[r²SCAN+rVV10] Q³ α-cristobalite SiO₂(101) surface (4.9 SiOH nm⁻²), band of the rock of CH3 bonded to O (6 modes per cell) at the reacting site after the step O-H* + Hf(OMe)4 → O-Hf(OMe)3* + MeOH, 1.6 nm² per periodic cell (remark: such values missed their lab check in r2SCAN+rVV10; the product may have lower forms): lowest harmonic normal-mode frequency within the band = 1174 cm⁻¹, highest harmonic normal-mode frequency within the band = 1189 cm⁻¹
[r²SCAN+rVV10] otherwise H-covered Si(110), band of the bend of SiH bonded to three Si (4 modes per cell) at the reacting site before the step SiH3* → SiH* + H2(g) (at two bonded surface atoms (Ge-SiH3 and Ge-H)), 1.3 nm² cell: lowest harmonic normal-mode frequency within the band = 611 cm⁻¹, highest harmonic normal-mode frequency within the band = 652 cm⁻¹